Calculated properties

r2SCAN+U run on ilmenite-type ZnTiO3 (R-3) finished: D_calc = 5.18 g cm⁻³, formation energy with respect to competing phases = 11 meV atom⁻¹ [experimental value: density 5.16 g/cm³]
r²SCAN run on MgZn₂BeTe₄ (Pc) finished: D_calc = 4.96 g cm⁻³, formation energy with respect to competing phases = 27 meV atom⁻¹, E_coh = 2.83 eV atom⁻¹
r²SCAN run on PaPt₃ (P6₃/mmc) finished: D_calc = 18.84 g cm⁻³, formation energy with respect to competing phases = -77 meV atom⁻¹, E_coh = 6.95 eV atom⁻¹, N(EF) = 0.43 per eV per atom
r²SCAN run on Sc₄N₃Br (P6₃/mmc) finished: D_calc = 4.60 g cm⁻³, E_coh = 5.85 eV atom⁻¹, N(EF) = 0.443 per eV per atom
r²SCAN run on Hf5Au10Zn3In2 (I4/mmm) finished: D_calc = 15.07 g cm⁻³, E_coh = 4.22 eV atom⁻¹, N(EF) = 0.28 per eV per atom
r²SCAN run on Ca₂PbSnSi₂O₁₀ (P2₁/c) finished: D_calc = 5.12 g cm⁻³, formation energy with respect to competing phases = 14 meV atom⁻¹, E_coh = 5.57 eV atom⁻¹
r2SCAN+rVV10 run on Pt₃₃Te₃₁ (R3m), spin-restricted finished: D_calc = 11.99 g cm⁻³, E_coh = 4.70 eV atom⁻¹, N(EF) = 0.454 per eV per atom
r²SCAN run on BaCdO₂ (P3₁21) finished: D_calc = 5.97 g cm⁻³, formation energy with respect to competing phases = 65 meV atom⁻¹, E_coh = 4.19 eV atom⁻¹